Simulation summary

## Ag2ScAl (space group Fm-3m), crystal structure from r2SCAN
PBEsol + Boltzmann transport with a constant mean free path results
remark: not checked against measurements
transverse orbital magnetoresistance Δρ/ρ (averaged over three axes, with field times mean free path at 100 T nm): 0.84 %
transverse orbital magnetoresistance Δρ/ρ (averaged over three axes, with field times mean free path at 1000 T nm): 43 %
longitudinal orbital magnetoresistance Δρ/ρ (averaged over three axes, with field times mean free path at 100 T nm): 0.32 %
longitudinal orbital magnetoresistance Δρ/ρ (averaged over three axes, with field times mean free path at 1000 T nm): 6.1 %

## CaBe2Ge2 (space group P4/nmm), crystal structure from r2SCAN
HSE06 + Boltzmann transport with a constant mean free path results
remark: not checked against measurements
transverse orbital magnetoresistance Δρ/ρ (averaged over three axes, with field times mean free path at 100 T nm): 2.0 %
transverse orbital magnetoresistance Δρ/ρ (averaged over three axes, with field times mean free path at 1000 T nm): 77 %
longitudinal orbital magnetoresistance Δρ/ρ (averaged over three axes, with field times mean free path at 100 T nm): 0.86 %
longitudinal orbital magnetoresistance Δρ/ρ (averaged over three axes, with field times mean free path at 1000 T nm): 12 %

## Zr5CSb3 (space group P63/mcm), crystal structure from r2SCAN
HSE06 + Boltzmann transport with a constant mean free path results
remark: not checked against measurements
transverse orbital magnetoresistance Δρ/ρ (averaged over three axes, with field times mean free path at 100 T nm): 4.6 %
transverse orbital magnetoresistance Δρ/ρ (averaged over three axes, with field times mean free path at 1000 T nm): 100 %
longitudinal orbital magnetoresistance Δρ/ρ (averaged over three axes, with field times mean free path at 100 T nm): 2.7 %
longitudinal orbital magnetoresistance Δρ/ρ (averaged over three axes, with field times mean free path at 1000 T nm): 42 %

## VIr3 (space group Pm-3m), crystal structure from r2SCAN
r2SCAN+SOC + Boltzmann transport with a constant mean free path results
remark: not checked against measurements
transverse orbital magnetoresistance Δρ/ρ (averaged over three axes, with field times mean free path at 100 T nm): 0.61 %
transverse orbital magnetoresistance Δρ/ρ (averaged over three axes, with field times mean free path at 1000 T nm): 27 %
longitudinal orbital magnetoresistance Δρ/ρ (averaged over three axes, with field times mean free path at 100 T nm): 0.11 %
longitudinal orbital magnetoresistance Δρ/ρ (averaged over three axes, with field times mean free path at 1000 T nm): 2.7 %

## Y3Ni6Ga2 (space group Im-3m), crystal structure from r2SCAN
HSE06 + Boltzmann transport with a constant mean free path results
remark: not checked against measurements
transverse orbital magnetoresistance Δρ/ρ (averaged over three axes, with field times mean free path at 100 T nm): 4.8 %
transverse orbital magnetoresistance Δρ/ρ (averaged over three axes, with field times mean free path at 1000 T nm): 100 %
longitudinal orbital magnetoresistance Δρ/ρ (averaged over three axes, with field times mean free path at 100 T nm): 2.6 %
longitudinal orbital magnetoresistance Δρ/ρ (averaged over three axes, with field times mean free path at 1000 T nm): 33 %

## LuAgSn (space group P63mc), crystal structure from r2SCAN
PBEsol + Boltzmann transport with a constant mean free path results
remark: not checked against measurements
transverse orbital magnetoresistance Δρ/ρ (averaged over three axes, with field times mean free path at 100 T nm): 0.86 %
transverse orbital magnetoresistance Δρ/ρ (averaged over three axes, with field times mean free path at 1000 T nm): 58 %
longitudinal orbital magnetoresistance Δρ/ρ (averaged over three axes, with field times mean free path at 100 T nm): 0.12 %
longitudinal orbital magnetoresistance Δρ/ρ (averaged over three axes, with field times mean free path at 1000 T nm): 4.6 %

## BaAg (space group Pnma), r²SCAN geometry, b < c < a setting
r2SCAN+SOC + Boltzmann transport with a constant mean free path results
remark: not checked against measurements
transverse orbital magnetoresistance Δρ/ρ (averaged over three axes, with field times mean free path at 100 T nm): 3.5 %
transverse orbital magnetoresistance Δρ/ρ (averaged over three axes, with field times mean free path at 1000 T nm): 96 %
longitudinal orbital magnetoresistance Δρ/ρ (averaged over three axes, with field times mean free path at 100 T nm): 1.4 %
longitudinal orbital magnetoresistance Δρ/ρ (averaged over three axes, with field times mean free path at 1000 T nm): 25 %

## NiGa5 (space group I4/mcm), r2SCAN structure
r2SCAN+SOC + Boltzmann transport with a constant mean free path results
remark: not checked against measurements
transverse orbital magnetoresistance Δρ/ρ (averaged over three axes, with field times mean free path at 100 T nm): 3.9 %
transverse orbital magnetoresistance Δρ/ρ (averaged over three axes, with field times mean free path at 1000 T nm): 110 %
longitudinal orbital magnetoresistance Δρ/ρ (averaged over three axes, with field times mean free path at 100 T nm): 2.1 %
longitudinal orbital magnetoresistance Δρ/ρ (averaged over three axes, with field times mean free path at 1000 T nm): 30 %

## Sc2Ni2Sn (space group P4/mbm), crystal structure from r2SCAN
LAK + Boltzmann transport with a constant mean free path results
remark: not checked against measurements
transverse orbital magnetoresistance Δρ/ρ (averaged over three axes, with field times mean free path at 100 T nm): 1.0 %
transverse orbital magnetoresistance Δρ/ρ (averaged over three axes, with field times mean free path at 1000 T nm): 29 %
longitudinal orbital magnetoresistance Δρ/ρ (averaged over three axes, with field times mean free path at 100 T nm): 0.34 %
longitudinal orbital magnetoresistance Δρ/ρ (averaged over three axes, with field times mean free path at 1000 T nm): 6.0 %

## ZrIrSi (space group Pnma), structure optimized with r2SCAN, axes chosen so that c > a > b
LAK + Boltzmann transport with a constant mean free path results
remark: not checked against measurements
transverse orbital magnetoresistance Δρ/ρ (averaged over three axes, with field times mean free path at 100 T nm): 1.1 %
transverse orbital magnetoresistance Δρ/ρ (averaged over three axes, with field times mean free path at 1000 T nm): 34 %
longitudinal orbital magnetoresistance Δρ/ρ (averaged over three axes, with field times mean free path at 100 T nm): 0.76 %
longitudinal orbital magnetoresistance Δρ/ρ (averaged over three axes, with field times mean free path at 1000 T nm): 19 %

## L21 Pd2ZrAl, crystal structure from r2SCAN
r2SCAN + Boltzmann transport with a constant mean free path results
remark: not checked against measurements; the lattice has imaginary phonons at 295 K in one or more functionals
transverse orbital magnetoresistance Δρ/ρ (averaged over three axes, with field times mean free path at 100 T nm): 1.5 %
transverse orbital magnetoresistance Δρ/ρ (averaged over three axes, with field times mean free path at 1000 T nm): 43 %
longitudinal orbital magnetoresistance Δρ/ρ (averaged over three axes, with field times mean free path at 100 T nm): 0.97 %
longitudinal orbital magnetoresistance Δρ/ρ (averaged over three axes, with field times mean free path at 1000 T nm): 15 %

## triclinic IrTe2 (space group P-1), crystal structure from r²SCAN, cell edges a, b, c in order of increasing length
r2SCAN+SOC + Boltzmann transport with a constant mean free path results
remark: not checked against measurements; without dispersion, so weakly bound layers or chains may lie too far apart
transverse orbital magnetoresistance Δρ/ρ (averaged over three axes, with field times mean free path at 100 T nm): 2.1 %
transverse orbital magnetoresistance Δρ/ρ (averaged over three axes, with field times mean free path at 1000 T nm): 69 %
longitudinal orbital magnetoresistance Δρ/ρ (averaged over three axes, with field times mean free path at 100 T nm): 1.1 %
longitudinal orbital magnetoresistance Δρ/ρ (averaged over three axes, with field times mean free path at 1000 T nm): 24 %

## LiCu2Sn (space group P63/mmc), crystal structure from r2SCAN
r2SCAN + Boltzmann transport with a constant mean free path results
remark: not checked against measurements
transverse orbital magnetoresistance Δρ/ρ (averaged over three axes, with field times mean free path at 100 T nm): 1.2 %
transverse orbital magnetoresistance Δρ/ρ (averaged over three axes, with field times mean free path at 1000 T nm): 23 %
longitudinal orbital magnetoresistance Δρ/ρ (averaged over three axes, with field times mean free path at 100 T nm): 0.37 %
longitudinal orbital magnetoresistance Δρ/ρ (averaged over three axes, with field times mean free path at 1000 T nm): 6.6 %

## SrPb (space group Cmcm), r2SCAN structure, axes c < a < b
PBEsol + Boltzmann transport with a constant mean free path results
remark: not checked against measurements
transverse orbital magnetoresistance Δρ/ρ (averaged over three axes, with field times mean free path at 100 T nm): 1.2 %
transverse orbital magnetoresistance Δρ/ρ (averaged over three axes, with field times mean free path at 1000 T nm): 35 %
longitudinal orbital magnetoresistance Δρ/ρ (averaged over three axes, with field times mean free path at 100 T nm): 0.64 %
longitudinal orbital magnetoresistance Δρ/ρ (averaged over three axes, with field times mean free path at 1000 T nm): 9.7 %

## TaIrSi (space group Pnma), r2SCAN structure, axes b < a < c
LAK + Boltzmann transport with a constant mean free path results
remark: not checked against measurements
transverse orbital magnetoresistance Δρ/ρ (averaged over three axes, with field times mean free path at 100 T nm): 1.9 %
transverse orbital magnetoresistance Δρ/ρ (averaged over three axes, with field times mean free path at 1000 T nm): 68 %
longitudinal orbital magnetoresistance Δρ/ρ (averaged over three axes, with field times mean free path at 100 T nm): 0.88 %
longitudinal orbital magnetoresistance Δρ/ρ (averaged over three axes, with field times mean free path at 1000 T nm): 19 %

## Ca5Ag3 (space group I4/mcm), r2SCAN structure
HSE06 + Boltzmann transport with a constant mean free path results
remark: not checked against measurements
transverse orbital magnetoresistance Δρ/ρ (averaged over three axes, with field times mean free path at 100 T nm): 8.7 %
transverse orbital magnetoresistance Δρ/ρ (averaged over three axes, with field times mean free path at 1000 T nm): 140 %
longitudinal orbital magnetoresistance Δρ/ρ (averaged over three axes, with field times mean free path at 100 T nm): 5.5 %
longitudinal orbital magnetoresistance Δρ/ρ (averaged over three axes, with field times mean free path at 1000 T nm): 59 %

## Lu7Te (space group Cmcm), r2SCAN structure, axes a < b < c
HSE06 + Boltzmann transport with a constant mean free path results
remark: not checked against measurements; a lower, magnetic state may exist
transverse orbital magnetoresistance Δρ/ρ (averaged over three axes, with field times mean free path at 100 T nm): 2.0 %
transverse orbital magnetoresistance Δρ/ρ (averaged over three axes, with field times mean free path at 1000 T nm): 68 %
longitudinal orbital magnetoresistance Δρ/ρ (averaged over three axes, with field times mean free path at 100 T nm): 0.54 %
longitudinal orbital magnetoresistance Δρ/ρ (averaged over three axes, with field times mean free path at 1000 T nm): 8.7 %

## Rh3InPbS2 (space group R-3m), r2SCAN structure
r2SCAN+SOC + Boltzmann transport with a constant mean free path results
remark: not checked against measurements
transverse orbital magnetoresistance Δρ/ρ (averaged over three axes, with field times mean free path at 100 T nm): 1.2 %
transverse orbital magnetoresistance Δρ/ρ (averaged over three axes, with field times mean free path at 1000 T nm): 62 %
longitudinal orbital magnetoresistance Δρ/ρ (averaged over three axes, with field times mean free path at 100 T nm): 0.24 %
longitudinal orbital magnetoresistance Δρ/ρ (averaged over three axes, with field times mean free path at 1000 T nm): 4.7 %

## Cu3Au-type ZrIr3, crystal structure from r2SCAN
HSE06 + Boltzmann transport with a constant mean free path results
remark: not checked against measurements
transverse orbital magnetoresistance Δρ/ρ (averaged over three axes, with field times mean free path at 100 T nm): 0.47 %
transverse orbital magnetoresistance Δρ/ρ (averaged over three axes, with field times mean free path at 1000 T nm): 20 %
longitudinal orbital magnetoresistance Δρ/ρ (averaged over three axes, with field times mean free path at 100 T nm): 0.21 %
longitudinal orbital magnetoresistance Δρ/ρ (averaged over three axes, with field times mean free path at 1000 T nm): 5.1 %

## Ca2Pt2Ge (space group C2/c), r²SCAN geometry, b < c < a setting
PBEsol + Boltzmann transport with a constant mean free path results
remark: not checked against measurements
transverse orbital magnetoresistance Δρ/ρ (averaged over three axes, with field times mean free path at 100 T nm): 2.1 %
transverse orbital magnetoresistance Δρ/ρ (averaged over three axes, with field times mean free path at 1000 T nm): 56 %
longitudinal orbital magnetoresistance Δρ/ρ (averaged over three axes, with field times mean free path at 100 T nm): 1.3 %
longitudinal orbital magnetoresistance Δρ/ρ (averaged over three axes, with field times mean free path at 1000 T nm): 33 %

## CaPtGa (space group Pnma), structure optimized with r2SCAN, axes chosen so that c > a > b
HSE06 + Boltzmann transport with a constant mean free path results
remark: not checked against measurements
transverse orbital magnetoresistance Δρ/ρ (averaged over three axes, with field times mean free path at 100 T nm): 4.2 %
transverse orbital magnetoresistance Δρ/ρ (averaged over three axes, with field times mean free path at 1000 T nm): 75 %
longitudinal orbital magnetoresistance Δρ/ρ (averaged over three axes, with field times mean free path at 100 T nm): 2.1 %
longitudinal orbital magnetoresistance Δρ/ρ (averaged over three axes, with field times mean free path at 1000 T nm): 34 %

## Ti2TlC MAX phase, crystal structure from r2SCAN
HSE06 + Boltzmann transport with a constant mean free path results
remark: not checked against measurements
transverse orbital magnetoresistance Δρ/ρ (averaged over three axes, with field times mean free path at 100 T nm): 1.0 %
transverse orbital magnetoresistance Δρ/ρ (averaged over three axes, with field times mean free path at 1000 T nm): 39 %
longitudinal orbital magnetoresistance Δρ/ρ (averaged over three axes, with field times mean free path at 100 T nm): 0.16 %
longitudinal orbital magnetoresistance Δρ/ρ (averaged over three axes, with field times mean free path at 1000 T nm): 3.6 %

## SrNbO3 (space group Pnma), r2SCAN structure, axes a < c < b
LAK + Boltzmann transport with a constant mean free path results
remark: not checked against measurements
transverse orbital magnetoresistance Δρ/ρ (averaged over three axes, with field times mean free path at 100 T nm): 0.51 %
transverse orbital magnetoresistance Δρ/ρ (averaged over three axes, with field times mean free path at 1000 T nm): 13 %
longitudinal orbital magnetoresistance Δρ/ρ (averaged over three axes, with field times mean free path at 100 T nm): 0.24 %
longitudinal orbital magnetoresistance Δρ/ρ (averaged over three axes, with field times mean free path at 1000 T nm): 6.8 %

## Ta2Be17 (space group R-3m), crystal structure from r2SCAN
LAK + Boltzmann transport with a constant mean free path results
remark: not checked against measurements
transverse orbital magnetoresistance Δρ/ρ (averaged over three axes, with field times mean free path at 100 T nm): 1.7 %
transverse orbital magnetoresistance Δρ/ρ (averaged over three axes, with field times mean free path at 1000 T nm): 44 %
longitudinal orbital magnetoresistance Δρ/ρ (averaged over three axes, with field times mean free path at 100 T nm): 1.1 %
longitudinal orbital magnetoresistance Δρ/ρ (averaged over three axes, with field times mean free path at 1000 T nm): 35 %